cubic Al in Fm-3m, hydrostatic tensile loading by RPBE (remark: not checked against measurements) → ideal hydrostatic tensile strength (first peak of the true stress) 11.3 GPa, engineering mean linear strain at the peak stress 14 %
cubic intermetallic NiAl in Pm-3m, hydrostatic tensile loading by RPBE (remark: not checked against measurements; in r2SCAN an instability sets in before the peak) → ideal hydrostatic tensile strength (first peak of the true stress) 24.3 GPa, engineering mean linear strain at the peak stress 14 %